DFT results

r²SCAN predicts that HfZrMoPt in F$\bar{4}$3m, cubic has a unscreened plasma energy of free electrons of 3.56 eV, a lowest plasmon of 13.96 eV, a plasmonic quality −ε1/ε2 at 633 nm of 0.07, a sunlight absorbed by an opaque piece of 40 %, a daylight through a 10 nm film of 21 % and a mean interband ε2 from 800 to 2500 nm of 50.
r²SCAN predicts that Ag5Hg4P8Cl5 in C2/m has an electron mass (along b) of 0.25 m_e, an electron mass (at 6° from the normal to the bc plane) of 0.38 m_e and an electron mass (at 6° from c) of 1.7 m_e.
r²SCAN+rVV10 predicts that NaCuZrTe$_{3}$ in Pnma, orthorhombic has an electron mass (along b) of 0.28 m_e, an electron mass (along a) of 1.9 m_e and an electron mass (along c) of 6.2 m_e.
r²SCAN gives ordered MgHf$_{0.5}$Zr$_{4.5}$ in P4/mmm, tetragonal a volume of 22.8 Å³ per atom.